Computed values

r²SCAN+U predicts that La3TiO6 (Cmc21) (remark: not an altermagnet) has a spin polarisation of a current along its best direction of 0.00 %, a largest altermagnetic splitting of 0.00 eV and a mean altermagnetic splitting of 0.000 eV.
r²SCAN+U predicts that CdNi3XeO8 (R-3m) has an energy of formation of -0.41 eV/atom.
r2SCAN gives half-Heusler ZrRuSb a density of 8.29 g/cm³, an energy above competing phases of 60 meV/atom, a cohesive energy of 5.51 eV/atom and a states at Fermi level of 1.32 per eV per atom.
r²SCAN+U predicts that Na2Cu2F7 (Imma) has a bulk modulus of 67 GPa.
r²SCAN+U+rVV10 predicts that CrSnSeO4 (P1) has an energy of formation of -1.58 eV/atom.
r2SCAN gives Cd5Mn2Fe8Ga6S28 (P1) a shear modulus of 20 GPa and a Young's modulus of 51 GPa.
r²SCAN+rVV10 gives AgAt (F-43m) a density of 7.03 g/cm³ and an energy above competing phases of 60 meV/atom.
the RPA on formation and cohesion (on r²SCAN's orbitals) gives NiAs-type IrSn a cohesive energy by the RPA of 5.58 eV per atom.
r²SCAN+U+rVV10 predicts that Pb2TiO3 (I4mm) has a net moment of 0.00 μB/atom.
r²SCAN with independent particles and HSE06's gap, at long wavelengths gives Ba4TiAs4 (P-43n) (gap: HSE06, wavelength: 589, thickness: 500) a long-wave refractive index by independent particles of 2.90 and a long-wave birefringence by independent particles of 0.000.
r²SCAN+U predicts that MgNiZrO5 (Cc) (spin polarization neglected) has a density of 5.08 g/cm³.
r²SCAN+U predicts that CrSiO3 (Fmmm) has a largest atomic moment of 2.90 μB, a magnetisation of 0.00 T and a lead of parallel spins over the best other order of -199 meV per magnetic atom.
HSE06 predicts that Cu2SnO4 (I41/amd) has a volume of 12.1 Å³/atom.
r2SCAN gives Zn3Be2SiP2Se4 (Cm) an energy of formation of -0.66 eV/atom.
HSE06 predicts that Sc2Zr2O7 (Amm2) has a calculated band gap of 4.82 eV.
r2SCAN gives Al4Ge3 (I-4m2) a net moment of 0.00 μB/atom.
r2SCAN gives Pa2Sn4O9 (P1) an energy of formation of -2.46 eV/atom.
PBEsol gives FeNb6O4 (P4/mmm) a largest atomic moment of 2.29 μB, a magnetisation of 0.00 T, a size of the spin polarisation at Fermi level of 0.00 % and a lead of parallel spins over the best other order of -91 meV per magnetic atom.
r²SCAN+rVV10 gives B2TeS2 (R-3m) a density of 3.96 g/cm³, an energy above competing phases of 118 meV/atom, a cohesive energy of 4.52 eV/atom and a states at Fermi level of 0.22 per eV per atom.
r²SCAN+U predicts that CuCrTiO4 (P63) (remark: the magnetic order is undecided) has a net moment of 0.00 μB/atom.
r²SCAN+rVV10 gives Ge2TaSe4 (P3) a calculated band gap of 0.00 eV.
r²SCAN+U gives BaFe2TiO6 (C2/m) a density of 5.05 g/cm³ and an energy above competing phases of 52 meV/atom.
r2SCAN predicts that a MoMnC(110) slab (P4/mmm) has a work function of 4.51 eV.
r2SCAN predicts that Mo6AgC (P4mm) has a net moment of 0.00 μB/atom.